LDA run on ordered Al0.5Ga0.5 (P4/mmm, tetragonal), at 6 GPa (remark: doubtful) finished: electronic density of states near the Fermi level (within about 0.2 eV) = 0.343 states/eV per atom
PBE run on InTe2 (P-3m1, trigonal), +2% biaxial strain in the (001) plane, other dimensions held finished: electronic density of states near the Fermi level (within about 0.2 eV) = 0.607 states/eV per atom, strain-induced change in total energy = 6.745 meV per atom, average of the two in-plane principal stresses (tension taken as positive) = 1.815 GPa
rev-vdW-DF2 run on VSeTe (P-6m2, hexagonal), on the lattice of MoSeTe finished: electronic density of states near the Fermi level (within about 0.2 eV) = 0.660 states/eV per atom, electron spin polarization in an energy window around EF = -23.61 %, max. atomic spin moment ms = 0.859 μB
PBE+SOC run on SnAl2 (Immm, orthorhombic), +0.8% biaxial strain in the (010) plane finished: electronic density of states near the Fermi level (within about 0.2 eV) = 0.453 states/eV per atom, average vF = 13.84 10⁵ m/s
revPBE+D3(BJ) run on CdHgPF (P-6m2) finished: electronic density of states near the Fermi level (within about 0.2 eV) = 0.130 states/eV per atom
revTPSS run on Mn3Co3Sn2 (P-4m2, tetragonal) finished: electronic density of states near the Fermi level (within about 0.2 eV) = 0.877 states/eV per atom, electron spin polarization in an energy window around EF = -70.19 %, max. atomic spin moment ms = 3.088 μB
LDA run on NbCd (Pmma) finished: electronic density of states near the Fermi level (within about 0.2 eV) = 0.803 states/eV per atom, average vF = 3.735 10⁵ m/s
PBEsol+SOC run on AuPbO2 (P63/mmc, hexagonal), +1.6% uniaxial strain along [0001] finished: electronic density of states near the Fermi level (within about 0.2 eV) = 0.369 states/eV per atom
revTPSS run on FeCoPt2B2 (Fmm2) finished: electronic density of states near the Fermi level (within about 0.2 eV) = 0.628 states/eV per atom, electron spin polarization in an energy window around EF = -38.44 %, max. atomic spin moment ms = 2.390 μB
WC run on MnP-type nickel germanide finished: electronic density of states near the Fermi level (within about 0.2 eV) = 0.304 states/eV per atom
PBE+D3(BJ) run on sulfur (Pbam, orthorhombic) finished: electronic density of states near the Fermi level (within about 0.2 eV) = 0.430 states/eV per atom, average vF = 8.389 10⁵ m/s, relative energy E_rel (reference: P3221 structure) = 224.9 meV per atom
PBE+D3(BJ) run on Ti3O4Te2 (P-3m1) finished: electronic density of states near the Fermi level (within about 0.2 eV) = 0.538 states/eV per atom
PBE run on CoZr3Ni2Si3 (P3m1, trigonal), -3% biaxial strain in the (0001) plane, other dimensions held finished: electronic density of states near the Fermi level (within about 0.2 eV) = 0.519 states/eV per atom, strain-induced change in total energy = 31.17 meV per atom, average of the two in-plane principal stresses (tension taken as positive) = -10.53 GPa
AM05 run on CoPtAl2 (P4/mmm, tetragonal) finished: electronic density of states near the Fermi level (within about 0.2 eV) = 0.402 states/eV per atom, average vF = 5.621 10⁵ m/s, electron spin polarization in an energy window around EF = 7.95 %, max. atomic spin moment ms = 0.735 μB
r2SCAN run on YAl2 (Fd-3m), at 0.5 GPa finished: electronic density of states near the Fermi level (within about 0.2 eV) = 0.555 states/eV per atom, melting point = 1913 K; vs measured: YAl2 (Fd-3m) at ambient pressure: melting point 1455 °C, or 1728 K (congruent)
vdW-DF2 run on α-tin (Fd-3m, cubic) (remark: doubtful) finished: electronic density of states near the Fermi level (within about 0.2 eV) = 0.176 states/eV per atom
r2SCAN run on ScCuSi (P-62m, hexagonal) finished: electronic density of states near the Fermi level (within about 0.2 eV) = 0.169 states/eV per atom
r2SCAN run on HfTiGe2Si2 (F222, orthorhombic) finished: electronic density of states near the Fermi level (within about 0.2 eV) = 0.317 states/eV per atom
r2SCAN run on Fe2RuPd (Pmmm), on the lattice of Fe2CoPd finished: electronic density of states near the Fermi level (within about 0.2 eV) = 1.050 states/eV per atom, average vF = 2.833 10⁵ m/s, electron spin polarization in an energy window around EF = -12.37 %, max. atomic spin moment ms = 2.857 μB
WC run on ZnTiIr2 (Fm-3m, cubic) (remark: doubtful) finished: electronic density of states near the Fermi level (within about 0.2 eV) = 0.103 states/eV per atom
PBEsol run on LiMg2 (P63/mmc, hexagonal) (remark: doubtful) finished: electronic density of states near the Fermi level (within about 0.2 eV) = 0.382 states/eV per atom
optB88-vdW run on Hf2TaSe6 (P-3m1, trigonal), +2.25% shear strain between [11-20] and [1-100] finished: electronic density of states near the Fermi level (within about 0.2 eV) = 0.283 states/eV per atom
LDA run on LaAgPbSb (P4/nmm, tetragonal), +4.5% biaxial strain in the (110) plane finished: electronic density of states near the Fermi level (within about 0.2 eV) = 0.529 states/eV per atom, strain-induced change in total energy = 33.37 meV per atom, average of the two in-plane principal stresses (tension taken as positive) = 4.310 GPa
WC run on TaSi2CGe2 (P3m1, trigonal) (remark: doubtful: the cell's symmetry or starting geometry may have kept it from a lower structure) finished: electronic density of states near the Fermi level (within about 0.2 eV) = 0.347 states/eV per atom
LAK run on PtSb (P63/mmc, hexagonal), started as wurtzite (remark: doubtful) finished: electronic density of states near the Fermi level (within about 0.2 eV) = 0.621 states/eV per atom, average vF = 7.221 10⁵ m/s
optB88-vdW run on titanium disulfide (P-3m1, trigonal) finished: electronic density of states near the Fermi level (within about 0.2 eV) = 0.141 states/eV per atom
rSCAN run on WCrSb2 (P-6m2, hexagonal) (remark: not the ground state; doubtful: it relaxed to a cell whose proportions differ from the given one's by over 8%) finished: electronic density of states near the Fermi level (within about 0.2 eV) = 0.292 states/eV per atom, average vF = 2.732 10⁵ m/s, electron spin polarization in an energy window around EF = 42.56 %, max. atomic spin moment ms = 3.829 μB
r²SCAN+D3(BJ) run on GeSSe (P3m1) finished: electronic density of states near the Fermi level (within about 0.2 eV) = 0.150 states/eV per atom
PBEsol run on L10 PtZn finished: electronic density of states near the Fermi level (within about 0.2 eV) = 0.215 states/eV per atom, average vF = 11.38 10⁵ m/s
LDA run on TiSnS2Se2, ultrathin sheet, -1% biaxial strain in its plane finished: electronic density of states near the Fermi level (within about 0.2 eV) = 0.158 states/eV per atom, strain-induced change in total energy = 2.287 meV per atom, mean in-plane stress (σxx + σyy)/2 (negative in compression) = -0.922 N/m
PBEsol run on GeSn4C (Imm2, orthorhombic) finished: electronic density of states near the Fermi level (within about 0.2 eV) = 0.282 states/eV per atom
PBE run on Ag2MnSn (Fm-3m, cubic), on the lattice of Ni2MnSn finished: electronic density of states near the Fermi level (within about 0.2 eV) = 0.403 states/eV per atom, average vF = 6.149 10⁵ m/s, electron spin polarization in an energy window around EF = -36.16 %, max. atomic spin moment ms = 3.417 μB